| Compound | Space group | Case | Method | Result |
|---|---|---|---|---|
| galena (PbS) | - | Pd at the Pb position | hybrid DFT (HSE06) | nearest-neighbour distance d_NN of Pd (neighbour: S), charge 0 2.43 Å; distance of the Pd atom from the lattice site, charge 0 0.01 Å; nearest-neighbour distance d_NN of Pd (neighbour: S), charge -2 2.42 Å; distance of the Pd atom from the lattice site, charge -2 1.48 Å |
| Ge4SeS3 | P-1 | Pd on Ge's site, an ordered alloy, on the 2i site with 2 S + 1 Se neighbours at a mean 2.48 Å | DD-RSH-CAM | nearest-neighbour distance d_NN of Pd (neighbour: S), charge 0 2.34 Å; distance of the Pd atom from the lattice site, charge 0 0.83 Å; nearest-neighbour distance d_NN of Pd (neighbour: S), charge -1 2.46 Å; distance of the Pd atom from the lattice site, charge -1 0.87 Å; nearest-neighbour distance d_NN of Pd (neighbour: S), charge -2 2.37 Å; distance of the Pd atom from the lattice site, charge -2 1.27 Å |